Simulation summary

crystal	space group	functional	remark	result
BaSc$_2$O$_2$	I4/mmm	MACE-MPA-0 (machine-learned potential)	-	elastic constant C44 15.44 GPa; Poisson's ratio (Hill average) 0.222; longitudinal speed of sound in a polycrystal 4.288 km/s; transverse speed of sound in a polycrystal 2.563 km/s; elastic Debye temperature 288.2 K
SnPb3Ge4Si4	P1	vdW-DF2	doubtful: it includes the strain energy of another functional's geometry	energy of mixing from SnGeSi and PbGeSi in the C2/m structure 5.165 meV/atom
FePd$_4$Au	Pmmm	PBEsol+DMFT	-	largest lasting moment of a d shell in the paramagnet 2.999 μB; largest instantaneous moment of a d shell 3.102 μB
Cu$_7$Sn	Fm$\bar{3}$m	r2SCAN+SOC	-	density of states within about 0.2 eV of the Fermi level 0.284 states/eV per atom